DFT results

Q: What does HSE06 on r2SCAN+rVV10 geometries give for ZnO, layered hexagonal, buckling suppressed by constraint, Be dopant on 25% of cation sites (Zn<sub>36</sub>Be<sub>12</sub>O<sub>48</sub> SQS supercell, one configuration, coherent with wurtzite (0001) at 0% biaxial strain) (remark: this method missed its lab check)?
A: The computed band gap (counting any defect levels) is 3.5 eV.

Task: estimate the PBEsol on HSE06 geometries result for the point defect Tc<sub>Si</sub> in β-Si<sub>3</sub>N<sub>4</sub> [P6<sub>3</sub>/m] (charge -2, spin 1/2, about C1 symmetry, nucleus: Si with 4 N at 1.65 to 1.77 Å, 3.06 Å from the atom with the most spin) (remark: the isotropic part lacks core polarization).
Answer: isotropic ²⁹Si hyperfine coupling a -50.4 MHz and axial ²⁹Si hyperfine coupling b (A∥ = a + 2b) -1.80 MHz

Q: What does HSE06 give for Mn on Ga's site next to P on N's site in wurtzite GaN [P63mc] (in its lowest form at each charge) (remark: not checked against measurements)?
A: The change in formation energy at a hydrostatic volume change of -1.5% (charge +2, Fermi level at the valence band top) is 235 meV, the change in formation energy at a hydrostatic volume change of +1.5% (charge +2, Fermi level at the valence band top) is -230 meV, the change in formation energy at -2% biaxial strain in the (001) plane (charge +2, Fermi level at the valence band top) is 639 meV, the change in formation energy at +2% biaxial strain in the (001) plane (charge +2, Fermi level at the valence band top) is -351 meV, the change in formation energy at -1% strain under uniaxial stress along [100] in the most favourable orientation (charge +2, Fermi level at the valence band top) is 181 meV and the change in formation energy at +1% strain under uniaxial stress along [100] in the most favourable orientation (charge +2, Fermi level at the valence band top) is -36 meV.

Task: estimate the HSE06 result for interstitial-type O defect near the boundary of non-crystalline Al<sub>2</sub>O<sub>3</sub> on non-crystalline InGaZn<sub>4</sub>O<sub>7</sub> (distance to interface 1 = 5.1 Å, in a-Al<sub>2</sub>O<sub>3</sub>, CN(Al) = 3 at q = 0, CN(Al) = 3 at q = -2) (remark: one site in one model; the defect moves or rebonds away from this site).
Answer: net spin moment (charge state 0) 0.00 μB, length of the O atom's shortest bond, to Al (charge state 0) 1.747 Å and intrinsic atomic orbital (IAO) charge of the O atom (charge state 0) -0.89 e

Task: estimate the RPBE on r2SCAN geometries result for titanium impurity atoms dissolved in B2 Zr1 [P6/mmm] (chemical-potential range limited by precipitation of the pure elements or by vacancies forming spontaneously, without other compounds as competing phases) (remark: the same calculation in r2SCAN missed its lab check; may not be converged with the cell's size; this route is in doubt).
Answer: equilibrium activation energy of diffusion by Zr vacancies, from its most stable site (Zr-rich) 10.62 eV and equilibrium activation energy of diffusion by Zr vacancies, from its most stable site (B-rich) 7.63 eV

Q: What does rev-vdW-DF2 give for adsorbed H<sub>2</sub> on CoSi(100) (mixed Co/Si termination, 13.7 Si/nm² preadsorbed) (surface cell area 1.17 nm²)?
A: The net Bader charge on the adsorbate is -0.01 e, the work function change on adsorption is -0.01 eV and the highest harmonic wavenumber of the adsorbate is 4265 cm-1.

Q: What does rev-vdW-DF2 give for the reaction Me-amd* → CH3NC(CH3)NCH2* + H* on Al-terminated NiAl(100) (Me-amd: N,N'-dimethylacetamidinate) (remark: not checked against measurements)?
A: The reaction energy (each species adsorbed separately) is -0.22 eV.

Task: estimate the r²SCAN result for the point defect Be<sub>Zr</sub> in m-ZrO<sub>2</sub> (spin magnetic moments of 1 and 0 μB in charge states -1 and -2, respectively) (remark: it has rearranged away from the named sites; one charge is never the lowest (negative U); the host also self-traps holes; from an extrapolated curve; such barriers missed their lab check, and real ones can be far lower).
Answer: classical capture barrier from the configuration-coordinate curves (hole capture at charge -2) 0.07 eV and Marcus capture barrier (hole capture at charge -2) 0.11 eV

Task: estimate the r²SCAN result for cubic BN (F-43m) with Se on 3.12% of the N sites (2.7×10²¹ cm⁻³) (periodic array of neutral dopants, at the undoped r2SCAN lattice) (remark: not checked against measurements).
Answer: change from spin-orbit coupling in the Fermi level's depth in the band (undoped host with as many electrons in rigid bands) 0.000 eV

Q: What does r2SCAN ΔSCF on r2SCAN+rVV10 geometries give for an O atom (in O2; bonded to O, and to Ge of the surface; one of 2 alike) of reacted O3 (split into O (on Ge) and O2 (on Ge)) on Ge(100)-(2×1), with one OH and one H on each dimer, and every OH on the same side of the row (coverage 0.78 per nm²) (remark: not checked against measurements; other products may be lower; less sure, as electrons probably drifted into a level that the hole pulls down)?
A: The core-level O 1s binding-energy shift (relative to O bonded to O in gaseous O3) is -5.59 eV and the final-state (screening) part of the O 1s shift (relative to O bonded to O in gaseous O3) is -3.64 eV.

Task: estimate the RPBE on rescaled r2SCAN geometries result for cleavage along the (111) plane of N1 Ta1 [Fm-3m] (interplanar spacing 1.27 Å at the cut, asymmetric Ta/N terminations, 3.11 × 5.38 Å reconstruction cell) (remark: not checked against measurements; in r2SCAN the structure is unstable, or nearly so, even before it's strained; may depend on the slab's thickness; the slab may have begun to change phase, so it may depend on the thickness; the clean faces are a reconstruction, which may need heat to form; the slab has begun to turn into another phase).
Answer: relaxed work of separation (both faces together, for the lowest structure found in r2SCAN) 0.255 J/m²

Q: What does r²SCAN give for the point defect Mo<sub>i</sub> in tetragonal GeO<sub>2</sub> (minimum-energy geometry along the jump path) (remark: a rival form or path lies close; the supercell may bias an open shell's anisotropy; not checked against measurements)?
A: The lowest principal value of the elastic dipole (positive if it expands the crystal) (charge +2, Fermi level at the valence band top) is 42.7 eV, the middle principal value of the elastic dipole (positive if it expands the crystal) (charge +2, Fermi level at the valence band top) is 48.3 eV and the highest principal value of the elastic dipole (positive if it expands the crystal) (charge +2, Fermi level at the valence band top) is 53.6 eV.

Task: estimate the transition-state theory on HSE06-D3(BJ) on r2SCAN+rVV10 geometries result for one F atom on suspended monolayer hexagonal BN with a 21.8° tilt boundary composed of pentagon and heptagon rings that has N–N bonds (relaxed defect with distinct sides, one designated upper) (remark: not checked against measurements; bonds of the sheet break open; the atom probably desorbs more easily than it passes; rough, by a factor of ten or more; no tunnelling).
Answer: log10 of the rate of crossing the barrier through the sheet in s⁻¹ (from where it lands from above, 25 °C) -59.0 and log10 of the rate of crossing the barrier through the sheet in s⁻¹ (from where it lands from above, 400 °C) -19.1

Q: What does optB88-vdW//rev-vdW-DF2 give for CCCC(CF)O* → CCCC(C)O* + F* on Al/Cu-terminated θ-CuAl<sub>2</sub>(101) (remark: the same calculation in rev-vdW-DF2 missed its lab check; the surface itself rearranges; the barrier may be far too high, as the top wasn't joined to the reactant; no saddle, as the path falls straight to the products)?
A: The energy of the proposed path's top above the adsorbed reactant is 0.78 eV.

Task: estimate the HISS result for a V_N–F complex near the Si<sub>3</sub>N<sub>4</sub>/polar GaN interface (interface 1 between GaN (Ga face, (0001)) and amorphous Si<sub>3</sub>N<sub>4</sub>, 1.2 Å into the Si<sub>3</sub>N<sub>4</sub>) (remark: one site in one model; not checked against measurements).
Answer: passivation reaction energy (negative if exothermic) exchanging atoms with F2 molecules (Fermi level at mid-gap of GaN) -5.07 eV and passivation reaction energy (negative if exothermic) from HF, releasing 1/2 H2 (Fermi level at mid-gap of GaN) -2.03 eV

Q: What does r²SCAN give for Li at an Ta site in a-Cu<sub>50</sub>Ta<sub>50</sub> (average over sites) (remark: not checked against measurements; a learned potential made the glass; only 1 site gave a value; sites were chosen for an easy hop of the host's atom)?
A: The binding energy to a neighbouring Ta vacancy (positive if they attract) is 0.37 eV.

Task: estimate the RPBE ΔSCF on r2SCAN+rVV10 geometries result for a surface O atom (bonded to H and Pt; 0.9 Å above the adsorbate-free surface's top heavy atom) beside the adsorbed product of the step Ru(dmbd)(CO)3 → C9H9O3Ru* + H* (Ru(dmbd)(CO)3 dissociates at a C-H bond of one of the diene's methyls; dmbd = 2,3-dimethylbutadiene) on Pt(111) with one fcc-bound O atom per four top-layer Pt atoms (2×2 periodicity) (surface coverage 0.94 nm⁻²) (remark: its lab check passed, but had no case like this; the program warned about the relaxation's electronic state; the product may have lower forms).
Answer: core-level O 1s binding energy (from the Fermi level, calibrated to one measured line) 529.54 eV

Q: What does r²SCAN give for the point defect Ni<sub>Ta</sub> in B2 Ta1 [P6/mmm]?
A: The Bader charge of Ni is 0.27 e, the magnetic moment of Ni is 0 μB, the relaxation volume is -0.5 Å³ and the shortest Ni-B distance is 2.05 Å.

Q: What does HSE06 give for Zn on Al's site next to a vacancy of Al in wurtzite AlN [P63mc] (charge -1, spin 3/2, about Cs symmetry, nucleus: Al with 4 N at 1.86 to 1.89 Å, 5.02 Å from the atom with the most spin, mean of 2 alike) (remark: the isotropic part lacks core polarization)?
A: The principal ²⁷Al hyperfine value (smallest in size) is -8.48 MHz, the principal ²⁷Al hyperfine value (middle in size) is -9.48 MHz and the principal ²⁷Al hyperfine value (largest in size) is -9.63 MHz.

Q: What does r²SCAN give for the R3m phase of InGaZnO<sub>4</sub> with tungsten impurities occupying 4% of the indium lattice sites (4.9×10²⁰ per cm³) (Ga, Zn in separate layers, ordered array of neutral dopants, undoped-host r2SCAN cell, site point group 3m, SOC off) (remark: not checked against measurements; dopant states pin the Fermi level, so the carrier count is an estimate)?
A: The band velocity relative to the undoped band's (corrected for the array's band folding, conduction band, at the level that one electron per dopant would reach) is 0.98, the spectral weight kept by the unfolded band (conduction band, at the level that one electron per dopant would reach) is 96 %, the share of the band on W (conduction band, at the level that one electron per dopant would reach) is 2.9 % and the share of the band on the replaced atom before doping (conduction band, at the level that one electron per dopant would reach) is 1.2 %.

Task: estimate the DD-RSH-CAM result for the point defect Nb<sub>Pb</sub> in B1 PbSe (remark: spin-orbit coupling matters here, and is left out; a less sure level; less sure for a partly filled d or f shell; a charge may not be stable; this method missed its lab check).
Answer: transition level above valence band (+3/+2) 0.27 eV, transition level below conduction band (+3/+2) 0.27 eV, transition level above valence band (+2/+1) 0.40 eV and transition level below conduction band (+2/+1) 0.14 eV

Task: estimate the rev-vdW-DF2 result for the reaction Ru(CH2CHCHCH2)(PhEt)* + O* → Ru(PhEt)* + CH2CHCHCH2O* on Ru(10-11) (PhEt: ethylbenzene) (remark: the barrier may be far too high, as the path may not begin at the reactant's lowest pose; an earlier saddle may be higher).
Answer: Ru-C distance in the transition state (breaking bond) 2.75 Å, C-O distance in the transition state (forming bond) 2.01 Å, magnitude of the transition state's imaginary frequency (rigid slab) 387 cm-1, net Bader charge on the adsorbate in the transition state -1.14 e and zero-point correction to the forward barrier 0.03 eV

Q: What does ωB97M-V/SMD//B3LYP-D4 give for H<sub>3</sub>PO<sub>4</sub>-induced splitting of Ge(OH)<sub>3</sub>-OGe(OH)<sub>3</sub> (GeO<sub>2</sub> model cluster) at its Ge–O bond under aqueous conditions (microsolvated by 2 extra waters, 1 mol/L etchant, associative route) (remark: this method missed its lab check)?
A: The gas-phase electronic part of the Gibbs energy barrier at 25 °C is -127.0 kJ/mol, the continuum solvation part of the Gibbs energy barrier at 25 °C is 94.9 kJ/mol, the zero-point part of the Gibbs energy barrier at 25 °C is 3.5 kJ/mol, the thermal enthalpy part of the Gibbs energy barrier at 25 °C is -6.0 kJ/mol and the entropic (-TΔS) part of the Gibbs energy barrier at 25 °C is 69.6 kJ/mol.

Task: estimate the B3LYP-D4/C-PCM with 12 explicit outer waters result for the [Sc(C<sub>4</sub>H<sub>5</sub>O<sub>6</sub>)(H<sub>2</sub>O)<sub>6</sub>]2+ cation in aqueous media (dodecahedral, singlet, ligand bound by 1 alcohol OH and 1 carboxyl O, protonated at alcohol O, carboxyl O and coordinated alcohol O; ligand, in any protonation state: L-tartrate).
Answer: mean bond length from Sc to the ligand's alcohol OH 2.185 Å, mean bond length from Sc to the ligand's carboxyl O 2.232 Å, mean bond length from Sc to water 2.266 Å, number of hydrogen bonds donated to the outer waters 11 and number of hydrogen bonds accepted from the outer waters 5

Task: estimate the r²SCAN result for an O atom (bonded to 1 In and 3 Zn; 3.37 Å from the defect) at an O vacancy holding one H (charge -1; as H on metal; the missing O was bonded to 1 Ga and 3 Zn; nearest metals Ga at 1.8 Å, Zn at 2.0 Å, Zn at 2.0 Å, Zn at 2.6 Å and In at 3.3 Å) in amorphous In-Ga-Zn oxide (In:Ga:Zn = 1:3:6) (remark: not checked against measurements; a learned potential made the glass; it may ionize in a larger cell; metals trap two of the electrons, and in HSE06 such forms are almost never as stable as charge +1; without the cell's charged background, about 0.2 eV higher per unit of positive charge; with the core hole its sign may differ).
Answer: initial-state O 1s binding-energy shift (relative to its element's mean in the defect-free film) -0.27 eV and initial-state O 1s binding-energy shift (relative to the same atom without the defect) 0.03 eV

Task: estimate the PBEsol result for As at the Cu/TiN coincidence phase boundary with (111) planes facing each other and N-terminated TiN (area per solute 0.66 nm², supercell with 4:3 surface cells, rotation angle 30°, in-plane strains in TiN of -2.4% and -2.4%) (remark: not checked against measurements; an idealized interface, with no sites tried inside the TiN).
Answer: segregation energy from a substitutional site in bulk Cu (negative if bound) (most stable site) 0.07 eV

Q: What does HSE06 give for the V<sub>O</sub>-Ga<sub>Al</sub> complex in θ-Al<sub>2</sub>O<sub>3</sub> (minimum-energy configuration at every charge state) (remark: not checked against measurements)?
A: The lowest principal value of the elastic dipole (positive if it expands the crystal) (charge 0) is -5.7 eV, the middle principal value of the elastic dipole (positive if it expands the crystal) (charge 0) is 1.5 eV and the highest principal value of the elastic dipole (positive if it expands the crystal) (charge 0) is 3.0 eV.

Q: What does r²SCAN give for an H on metal at interstitial H (charge -1) in amorphous indium gallium zinc oxide with an atomic ratio of In:Ga:Zn = 2:1:1 (remark: such values missed their lab check, which had only other elements; a learned potential made the glass; some sites aren't minima in HSE06; some sites include a lasting rearrangement of the glass; most sites probably have a lower form)?
A: The size of the quadrupole coupling C_Q of ²H (mean over 32 sites) is 0.059 MHz, the size of the quadrupole coupling C_Q of ²H (lowest of 32 sites) is 0.030 MHz, the size of the quadrupole coupling C_Q of ²H (highest of 32 sites) is 0.083 MHz, the scatter (1σ) of the size of the quadrupole coupling C_Q of ²H (over 32 sites) is 0.015 MHz, the size of the quadrupole coupling C_Q of ²H (mean over the 4 sites where it's bonded to 1 In) is 0.056 MHz and the size of the quadrupole coupling C_Q of ²H (mean over the 7 sites where it's bonded to 2 In) is 0.061 MHz.

Task: estimate the collision-limit rate theory on ωB97M-V//ωB97X-D3(BJ) result for the vapor-phase conversion of ScBr3 to Sc(CH3N(CH3)NH)Br2 by protonolysis with (CH3)2NNH2 (byproduct HBr) (remark: this method missed its lab check on rates; no saddle was found, and the real rate may be far lower; the pair may be trapped as a complex).
Answer: log10 of an upper bound on the rate constant in cm³ molecule⁻¹ s⁻¹ (100 °C, high-pressure limit) -11.5, log10 of an upper bound on the rate constant in cm³ molecule⁻¹ s⁻¹ (200 °C, high-pressure limit) -11.3, log10 of an upper bound on the rate constant in cm³ molecule⁻¹ s⁻¹ (300 °C, high-pressure limit) -11.1 and log10 of an upper bound on the rate constant in cm³ molecule⁻¹ s⁻¹ (400 °C, high-pressure limit) -11.0

Task: estimate the rev-vdW-DF2 result for CF<sub>2</sub>C(OH)CHC(CF<sub>3</sub>)OH on η2-CuAl(001), Al/Cu termination, axes chosen so that b < c < a (remark: this method missed its lab check).
Answer: adsorption energy (negative if bound) -2.34 eV and formation energy (against H2O(g), CH4(g), HF(g) and H2(g)) 7.77 eV

Q: What does rev-vdW-DF2//r2SCAN+rVV10 give for the reaction OH(surface) + 1/2 Br2(g) → Br(surface) + 1/2 O2(g) + 1/2 H2(g) on SrO-terminated, hydroxylated and reconstructed tetragonal SrTiO<sub>3</sub>(001) surface with two-Sr-bridging OH and lattice OH, after exchanging 5.0 OH per nm² for Br (1.21 nm² surface cell) (remark: not checked against measurements; a rebuilt layer, which a real surface needn't reach)?
A: The mean reaction energy (from zero up to this coverage) is 1.20 eV.

Q: What does r2SCAN ΔSCF give for an O atom (of a hydroxyl; neighbours In at 2.20 Å (which has 6 O), In at 2.22 Å (6 O); H at 0.974 Å; 0.97 Å from the defect) at interstitial H (charge +1; as a hydroxyl; nearest metals Ga at 2.6 Å, In at 2.7 Å, In at 2.7 Å, Zn at 3.2 Å and Ga at 3.2 Å) in amorphous indium gallium zinc oxide with an atomic ratio of In:Ga:Zn = 2:3:1 (remark: a learned potential made the glass; includes a lasting rearrangement of the glass; without the cell's charged background, about 0.2 eV higher per unit of positive charge)?
A: The core-level O 1s binding-energy shift (relative to its element's mean in the defect-free film) is 0.94 eV.